Y-doped GaAs (F-43m, 6.9×10²⁰ cm⁻³, 3.12% of Ga sites substituted), regularly spaced neutral dopants, constrained to the pristine r2SCAN cell, no SO coupling by LAK on r²SCAN geometries (remark: not checked against measurements) => mean energy of the Y d level in the conduction band relative to the VBM 2.41 eV, E_min − E_VBM for the Y d level in the conduction band 2.17 eV, upper limit of the conduction-band Y d level above the valence band maximum (VBM) 2.76 eV, degree of filling of the Y d-derived band lying in the conduction band 0.0 %, projection of the conduction-band Y d level onto the Y atom 36 %